DFT results

Compound; Space group; Case; Method; Remark; Result
Mn2SrBaF12; R-3m; -; DFT (PBEsol); -; net magnetic moment 0.38 μB per atom
(10-10)-oriented Ga5PtSc3 surface; P-62m; 17.2 Å thick film; HSEsol; -; calculated band gap 0.00 eV
TlZnCl3; C2/m; (001) surface, 4.9 Å film; r2SCAN meta-GGA; -; electron affinity 2.67 eV
(1 1 0)-oriented W4VTa3 surface; P4/mmm; 9.0 Å thick film; r2SCAN meta-GGA; -; density of states within about 0.2 eV of the Fermi level 0.867 states/eV per atom
LaPdIn; P-62m; (10-10) surface, 19.7 Å film; optPBE-vdW; -; work function 3.06 eV
MnHf3Sc3TeSe; P-6; -; DFT (PBEsol); -; energy of mixing from Sc3Hf3MnTe2 and Sc3Hf3MnSe2 in the P-62m structure 4.719 meV/atom
HgZn3Cd2S3Se3; Cm; -; DFT (PBEsol); -; mean electron effective mass 0.08 electron masses
(10-10)-oriented K2CsAt3 surface; P-3m1; 4.5 Å thick film; HSE06 hybrid DFT; -; calculated smallest direct gap 3.312 eV
GaIn4Te3Se2; R-3m; -; HSE06 hybrid DFT; doubtful: it includes the strain energy of another functional's geometry; formation energy -0.36 eV per atom
CsRhSeS; R3m; -; r2SCAN+SOC; doubtful: it includes the strain energy of another functional's geometry; energy of mixing from CsRhSe2 and CsRhS2 in the R-3m structure 5.191 meV/atom
CrLi2Cl4; C2/c; -; DFT (PBEsol); not the ground state; largest spin moment on one atom 3.485 μB
vacancy-ordered double perovskite cesium hexachlorotellurate(IV); Fm-3m; (1 1 1) surface, 12.0 Å thick film; r2SCAN meta-GGA; -; ionization potential 6.21 eV
zircon-type LuVO4; I41/amd; P substituting for O, 4.17% P; mBEEF; -; "net spin moment of the cell 1.001 μB; largest spin moment on one atom 0.358 μB"
ZrIn2I6; R-3; two-dimensional crystal, thickness 1 layer; HSE06 hybrid DFT; -; ionization potential 5.91 eV
Ir2Ti2Lu; Fmmm; -; DFT (PBEsol); -; "density of states within about 0.4 eV of the Fermi level 0.846 states/eV per atom; shear modulus (Hill average) 36.61 GPa; Young's modulus (Hill average) 102.1 GPa; Poisson's ratio (Hill average) 0.394; longitudinal speed of sound in a polycrystal 4.222 km/s; transverse speed of sound in a polycrystal 1.763 km/s"
(0 1 0)-oriented RuW2HfO8 surface; Cmm2; 10.3 Å thick film; r2SCAN meta-GGA; -; surface energy 1.11 J/m²
In6Au7Sb2; P-3m1; -; HISS; -; calculated band gap 0.00 eV
Ba2MgPd4In3; P-4m2; -; r2SCAN meta-GGA; -; "lattice constant a 4.798 Å; lattice constant c 10.67 Å"
ordered Ge0.5Si0.5O2; P-421m; neutral V_Si defect, 24-atom simulation cell, with respect to the elemental phases; DFT (PBEsol); -; formation energy 14.42 eV
ScLu2YO6; R3; P_O defect (site 1 of 2), 1/24 substitution; r2SCAN+rVV10; -; "net spin moment of the cell 1 μB; largest spin moment on one atom 0.446 μB"
(11-20)-oriented Zn2TlRbSb2 surface; P-3m1; 4.5 Å thick film; r2SCAN meta-GGA; -; "mean distance to the nearest neighbour 2.769 Å; distance between the film's outermost nuclei 3.177 Å; shortest distance between two atoms 2.495 Å"
rhombohedral perovskite lanthanum gallium oxide; -; Ti_Ga defect, 25% Ti substitution; HSE06 hybrid DFT; -; "lattice constant a 5.577 Å; lattice constant c 13.27 Å; mean distance from the doped site to its 6 nearest neighbours 2.019 Å; change in volume per atom 1.481 %"
tugtupite (AlBeNa4Si4O12Cl); -; Cd_Na defect, 1/8 substitution; r2SCAN meta-GGA; -; "lattice constant a 8.644 Å; lattice constant c 8.903 Å; mean distance from the doped site to its 5 nearest neighbours 2.662 Å; change in volume per atom 0.879 %"
(0 0 1)-oriented Ga2Sc5N7 surface; C2/m; 13.7 Å thick film; DFT-LDA; -; ionization potential 4.04 eV